DFT results

We ran r2SCAN+rVV10 on an anti-Ruddlesden-Popper Ca₄P₂O(001)/cubic Si(111) junction and found that its shortest distance across is 2.38 Å.
When Fm-3m TiC(100) on F-43m AlP(110) is calculated with r2SCAN+rVV10, the shortest distance across is 1.85 Å and the interface dipole is 0.398 eV.
We ran r2SCAN+rVV10 on a bcc K(100)/cubic Ge(100) junction, lattice match 3 and found that its shortest distance across is 3.11 Å and its interface dipole is -2.43 eV.
We ran r2SCAN+rVV10 on Pnma Fe3C(110) on P4/nmm NaMgAs(001) and found that its shortest distance across is 2.48 Å and its interface dipole is 2.63 eV.
We ran r2SCAN+rVV10 on Fm-3m YSe(100) on R-3m RbTmO2(10-11), fit 2 and found that its shortest distance across is 2.10 Å and its interface dipole is 3.33 eV.
We ran r2SCAN+rVV10 on a cubic TiRu(110)/hexagonal SrAs(101̄0) junction and found that its shortest distance across is 2.61 Å and its interface dipole is 2.01 eV.
When an α-Mg₃Sb₂(0001)/cubic Si(111) junction is calculated with r2SCAN+rVV10, the shortest distance across is 2.62 Å.
We ran r2SCAN+rVV10 on Fm-3m HfB12(111) on P63mc BeO(10-10) and found that its shortest distance across is 1.60 Å and its interface dipole is 2.58 eV.
We ran r2SCAN+rVV10 on a cubic GaP(100)/SiO₂(001) (P4₁2₁2) junction and found that its shortest distance across is 1.82 Å and its interface dipole is -1.89 eV.
We ran r2SCAN+rVV10 on a C49 ZrSi₂(021)/orthorhombic YCuS₂(100) junction and found that its shortest distance across is 2.20 Å and its interface dipole is 0.659 eV.
When a cubic ScSb(100)/trigonal BaMg₂P₂(101̄1) junction is calculated with r2SCAN+rVV10, the shortest distance across is 2.79 Å and the interface dipole is 1.57 eV.
We ran r2SCAN+rVV10 on a tetragonal AlInP₂(100) [zincblende (110)]/cubic Si(100) junction and found that its shortest distance across is 2.20 Å.